Simulation summary

With DFT-r2SCAN, we obtain for Ag4CaSb2 (R-3m, no. 166) a ΔE_f of -0.3 eV per atom.

Calculations on cadmium diphosphide (CdP2) (I4122, no. 98) with DFT-HSE06 yield a calculated energy gap of 1.4 eV. Experiment gives CdP2 (phase not stated) a band gap of 1.93 eV (approximate).

Calculations on TiZrSnS6 (Cm, no. 8) (biaxially strained by +0.8% in the (001) plane) with r²SCAN+D3(BJ) yield a calculated energy gap of 0.8 eV.

With GW (G0W0 from PBEsol), we obtain for CN2OS2 (P212121, no. 19) a calculated direct band gap of 4.821 eV.

With vdW-DF-C09, we obtain for rock-salt cadmium sulfide (Fm-3m, no. 225) (+4.5% strain along [001], no Poisson relaxation) a lowest ω_opt(Γ) (< 0 if imaginary) of 50.12 cm^-1.

With DFT-HSE06, we obtain for Ti3Ta3C4N2 (P4mm, no. 99) a ΔE_f of -1.1 eV per atom.

Calculations on TaRuIrRh (Pmmm, no. 47) with DFT (LDA) yield an electronic density of states near the Fermi level (within about 0.2 eV) of 0.738 states/eV per atom and an average Fermi velocity of 4.863 10⁵ m/s.

With DFT-PBEsol, we obtain for CdGa4Bi4Se (R3m, no. 160) a ΔE_f of -0.1 eV per atom.